Calculated properties

Within r2SCAN meta-GGA, Mg₂GaO₅B [Pbam] is found to have an average Bader charge of Mg of 1.76 e, an average Bader charge of Ga of 1.98 e, an average Bader charge of B of 2.41 e and an average Bader charge of O of -1.58 e.
ordered Zr₀.₅Ti₀.₅Si [Pmn2₁] was studied in r2SCAN meta-GGA, where its average Bader charge of Zr equals 1.35 e, its average Bader charge of Ti equals 1.24 e and its average Bader charge of Si equals -1.29 e.
GaNi₆Fe₃ [P2₁/m] was studied in r2SCAN meta-GGA, where its average Bader charge of Fe equals 0.37 e, its average Bader charge of Ni equals -0.24 e and its average Bader charge of Ga equals 0.34 e.
RbCuFe2Cl8 [C2/m] was studied in r2SCAN+U+rVV10, where its average Bader charge of Rb equals 0.89 e, its average Bader charge of Cu equals 0.84 e, its average Bader charge of Fe equals 1.58 e and its average Bader charge of Cl equals -0.61 e.
Within r2SCAN meta-GGA, InScY₂ [P4/mmm] is found to have an average Bader charge of Y of 0.94 e, an average Bader charge of Sc of 0.46 e and an average Bader charge of In of -2.33 e.
Within r2SCAN+rVV10, Ba₅AsI₅ [C2/m] is found to have an average Bader charge of Ba of 1.28 e, an average Bader charge of As of -2.02 e and an average Bader charge of I of -0.88 e.
Within r2SCAN+rVV10, LaHICl [P6₃mc] is found to have an average Bader charge of La of 1.92 e, an average Bader charge of H of -0.61 e, an average Bader charge of I of -0.58 e and an average Bader charge of Cl of -0.73 e.
Within r2SCAN+rVV10, C₁₉H₁₁Cl₂MnN₃ [P1̄] is found to have an average Bader charge of Mn of 1.43 e, an average Bader charge of C of 0.16 e, an average Bader charge of N of -1.36 e, an average Bader charge of H of 0.10 e and an average Bader charge of Cl of -0.75 e.
ordered Na₀.₅Li₂.₅Sn₂ [R3m] was studied in r2SCAN meta-GGA, where its average Bader charge of Na equals 0.77 e, its average Bader charge of Li equals 0.86 e and its average Bader charge of Sn equals -1.27 e.
ZnPt₇Ca₂P₃ [I4̄m2] was studied in r2SCAN meta-GGA, where its average Bader charge of Ca equals 1.44 e, its average Bader charge of Pt equals -0.49 e, its average Bader charge of Zn equals 0.79 e and its average Bader charge of P equals -0.09 e.
Within r2SCAN meta-GGA, Zr₂MgSc₈ [C2/m] is found to have an average Bader charge of Sc of 0.68 e, an average Bader charge of Mg of -0.92 e and an average Bader charge of Zr of -2.25 e.
Within r2SCAN+rVV10, H₁₄B₁₂O₁₂ [P2₁/c] is found to have an average Bader charge of H of 0.65 e, an average Bader charge of B of 0.67 e and an average Bader charge of O of -1.42 e.
Within r2SCAN meta-GGA, Ga₂MnBaGe [P4/mmm] is found to have an average Bader charge of Ba of 1.13 e, an average Bader charge of Mn of 0.12 e, an average Bader charge of Ga of -0.28 e and an average Bader charge of Ge of -0.70 e.
Sc₆P₂O [P2₁/c] was studied in r2SCAN meta-GGA, where its average Bader charge of Sc equals 1.04 e, its average Bader charge of P equals -2.34 e and its average Bader charge of O equals -1.53 e.
CeZnPO [R-3m] was studied in r2SCAN meta-GGA, where its average Bader charge of Ce equals 1.97 e, its average Bader charge of Zn equals 0.65 e, its average Bader charge of P equals -1.26 e and its average Bader charge of O equals -1.36 e.
Ba2YbTaO6 [Fm-3m] was studied in r2SCAN meta-GGA, where its average Bader charge of Ba equals 1.59 e, its average Bader charge of Yb equals 2.14 e, its average Bader charge of Ta equals 3.00 e and its average Bader charge of O equals -1.38 e.